Calculated properties

## α-cristobalite SiO2(101) with 4.9 single silanols per nm², reaction O-SiHCl2* + H2 → O-SiH2Cl* + HCl (co-reactant's ligand exchange; following O-H* + SiHCl3 → O-SiHCl2* + HCl; the grafted Si is bonded to one O of the surface), 1.63 nm² cell
r2SCAN+rVV10 results
ZPVE correction to ΔE‡ referenced to the adsorbed reactants: 0.05 eV
ZPE(TS) − ZPE(separated reactants): 0.12 eV
ZPE correction to the pre-reaction adsorption energy: 0.06 eV
zero-point contribution to the reaction energy, with reactants and products each at infinite separation: 0.09 eV

## BN [F-43m], interstitial Si, with the pure elements as reservoirs
r2SCAN with HSE06 band edges results
remark: a lower state may be missing; the guest may have taken a host atom's site; not checked against measurements
q minimizing the formation energy E_f(q) at E_F = E_g/2 above the VBM: 1 e